Crystal & Theory & Linear Stark shift dipole moment [D] \\
\hline
C-doped h-BN with dopants on B sites (0,0), (0,1), (0,2), (1,2) and N sites (-1,-1), (0,-1), (0,0), (0,1) & r²SCAN Berry phase and orbital centroids & 24.5 \\